First-principles data

| formula | symmetry | case | theory | remark | result |
|---|---|---|---|---|---|
| FeSi-type chromium monogermanide | - | (001) facet, 9.4 Å thick | r2SCAN meta-GGA | doubtful | density of states within about 0.2 eV of the Fermi level 0.498 states/eV per atom; spin polarisation near the Fermi level -18.91 %; largest spin moment on one atom 2.591 μB |
| LaScGa6 | #123 | Ge on the Ga site (next to 8 Ga, 2 La and 2 Sc), 1 of 24 replaced | r2SCAN meta-GGA | - | substitution energy -0.01 eV |
| Ir3Co | #139 | - | DFT (PBEsol) | - | density of states within about 0.2 eV of the Fermi level 1.190 states/eV per atom; mean Fermi velocity 4.254 10⁵ m/s; spin polarisation near the Fermi level 2.27 %; largest spin moment on one atom 1.010 μB |
| pyrite-type lithium superoxide | - | (001) facet, 4.8 Å thick | DFT (PBEsol) | doubtful: the cells may be in different spin or electronic states, so their differences needn't come from the stated change | surface energy 0.02 J/m2 |
| CoGe2 | I4/mcm | (101) surface, 3.8 Å film | r2SCAN meta-GGA | - | mean distance to the nearest neighbour 2.366 Å; distance between the film's outermost nuclei 2.349 Å; shortest distance between two atoms 2.349 Å |
| Pb2STe | #2 | neutral vacancy on the Pb sublattice (next to 3 S and 3 Te), cell size N_atoms = 32 | r2SCAN meta-GGA | - | mean outward shift of the defect site's first shell of neighbours 0.076 Å; largest shift of a host atom 0.326 Å |
| Zr2Rh2Au | P4/mbm | Ti substituting for Zr, 1 in 12 | r2SCAN meta-GGA | - | density of states within about 0.4 eV of the Fermi level 0.645 states/eV per atom |
| Nb2AlSb3 | #115 | Bi on the Sb site (8-fold site), 1 of 24 replaced | DFT (PBEsol) | - | density of states within about 0.4 eV of the Fermi level 0.292 states/eV per atom |